Calculated properties

β-B2CaH8 in P42/m, neutral interstitial hydrogen (H(i)), 44-atom cell, from the pure elements by PBEsol -> E_form 2.48 eV
GeS4Sc5 in I4/m, (100) surface, 8.2 Å film by r2SCAN -> theoretical energy band gap 0.00 eV
Ba2SiSnZn2 in P-6m2, (11-20) surface, 9.0 Å film by PBEsol -> electron affinity (EA) 3.06 eV
Fe-Ir-Mn-Al compound FeIrMnAl in F-43m by MACE-MPA-0 (machine-learned potential) -> atomic volume 13.4 Å³/atom
ordered Si0.5Ge0.5 in Pnnm by r2SCAN -> atomic volume 21.3 Å³/atom
AsAu4K2PSe8 in P222 by r²SCAN+D3(BJ) -> directionally averaged hole effective mass (harmonic mean) 0.592 mₑ
MgCuIn4 in I4/mcm, neutral In vacancy, 24-atom cell, from the pure elements by HSE06 (remark: doubtful: it includes the strain energy of another functional's geometry) -> E_form 0.65 eV
Pt-Ni-Ag compound Pt2NiAg in R-3m by BEEF-vdW (remark: doubtful: it includes the strain energy of another functional's geometry) -> formation energy -0.01 eV/atom
C2Ge2Sc3Zr in P3m1, magnesium on the scandium site (MgSc) (site 1 of 3), 1 in 12 by HSE06 -> density of states within about 0.4 eV of the Fermi energy 0.232 states/eV per atom
B3N6NaPb4 in Im-3m by PET-OMAD-S (machine-learned potential) -> formation energy -0.13 eV/atom
Cd3S4Se2Zn3 in P-4m2, neutral cadmium on the zinc site (CdZn) (next to 2 S and 2 Se), 24-atom cell by r2SCAN -> mean outward displacement of first-shell atoms from the defect site 0.157 angstrom, largest host-atom relaxation distance 0.161 angstrom
Sr2Bi2O7 in Imma, Ba substituting for Sr (site 1 of 2), 1 in 8 by HSE06 -> energy of substitution 0.47 eV